| Compound | Symmetry | System | Functional | Remark | Result |
|---|---|---|---|---|---|
| Sc4TiIn5 | P4/mmm | (110) surface, 4.4 Å film | LDA | - | computed electronic band gap 0.00 eV |
| sodium carbodiimide | C2/m | (010)-oriented surface, d_slab = 19.8 Å | HSE06 | - | mean distance to the closest neighbouring atom 1.695 Å; distance between the top and bottom atomic planes of the slab 17.49 Å; shortest interatomic distance 1.229 Å |
| MgTi2C | R-3m | (11-20) surface, 4.6 Å film | PBEsol+DMFT | - | largest long-lived d-shell local moment in the paramagnetic state 0.211 μ_B; largest equal-time local magnetic moment of any d shell 1.632 μ_B; quasiparticle mass enhancement 1.158 |
| PdCa₂ | P31m | Ni incorporated on the Pd sublattice (site 2 of 2), site fraction 1/9 | PBEsol | - | DOS within ~0.4 eV of E_F 0.474 states/eV per atom |
| Mo₄W₃Nb₂ | P-3m1 | - | r²SCAN+SOC | - | mean atomic volume 16.2 Å3/atom |
| TlLi₂AsI₆ | R-3 | - | MS0 | doubtful | electron band mass 0.54 m_0 |
| Mo₂W₃Nb | P4/mmm | neutral W vacancy (next to 4 Mo and 4 W), 24-atom host supercell, chemical potentials taken from the elemental phases | r²SCAN+D3(BJ)+SOC | doubtful: it includes the strain energy of another functional's geometry | formation energy 4.57 eV |
| B11 TiAg | P4/nmm | Bi substituting for Ti, 1 in 16 | mBEEF | - | DOS within ~0.4 eV of E_F 0.584 states/eV per atom |
| Zn₂Cu₄Y₃ | C2/m | (110)-oriented surface, d_slab = 7.8 Å | HSE06 | - | DOS within ~0.2 eV of E_F 0.658 states/eV per atom |
| Tl₂BeSiTe₄ | I-42m | (100)-oriented surface, d_slab = 8.3 Å | LDA | doubtful: it includes the strain energy of another functional's geometry | surface energy 0.32 J m-2 |
| V₃BaO₈ | P2₁/m | Ru incorporated on the vanadium sublattice (site 2 of 3), site fraction 1/12 | r2SCAN | - | average distance from the impurity site to the 4 nearest atoms 1.900 Å; per-atom volume change ΔV/V_0 -1.226 % |
| ZnRh | - | film with its surfaces parallel to the (110) planes, thickness ≈ 10 Å | LDA | - | DOS within ~0.2 eV of E_F 0.928 states/eV per atom |